Calculated properties

SrAl2ZrO6 [R32] was studied in DFT (PBEsol), where its formation energy per atom equals -3.13 eV per atom.